| Compound | System | Theory | Remark | Harmonic isotope shift ν(¹³C) − ν(¹²C) for substitution of the defect C atom [cm-1] |
|---|---|---|---|---|
| ferroelectric orthorhombic hafnia | nearest-neighbor Mg(Hf)–C(O) pair, charge +2, at a 3-fold site of O, C1 symmetry, local vibrational mode: the 3rd highest of 3 | r²SCAN | its lab check passed, but had no case like this; may lie within the host's longitudinal optical band | -5.0 |